formula & symmetry & method & result \\
\hline
tetragonal V$_{4}$TiSi$_{3}$ & #140 & r2SCAN & Ti-site V$_{zz}$ 5.78 ×10²¹ V/m²; EFG asymmetry parameter η at the Ti site 0.00; modulus of the titanium nuclear quadrupole coupling e²Qq/h 34.5 MHz; position of the highest-frequency peak in the titanium NQR spectrum 7.40 MHz; V-site V$_{zz}$ 0.95 ×10²¹ V/m²; EFG asymmetry parameter η at the V site 0.27 \\
monoclinic AuFrSiS$_{3}$ & #12 & r²SCAN with spin–orbit coupling & valence-band spin splitting Δ$_{v}$ 0.00 meV; valence-band spin-splitting coefficient α 0.00 eV Å; energy separation of the spin-split conduction bands 0.00 meV; conduction band spin splitting parameter α$_{c}$ 0.00 eV Å \\
triclinic C$_{12}$H$_{17}$AlK$_{4}$O$_{18}$ & #2 & r²SCAN+rVV10 shifted to the HSE06 gap & long-wavelength refractive index 1.57; high-frequency dielectric constant ε$_{∞}$ 2.45; real part of the complex refractive index at 589 nm 1.58; birefringence in the long-wavelength limit 0.055; Δn(589 nm) 0.058; Abbe's number 65 \\
rhombohedral Co$_{2}$Fe$_{3}$TiP$_{6}$O$_{24}$ & #146 & r²SCAN+U & second-order elastic constant C$_{15}$ -2.7 GPa \\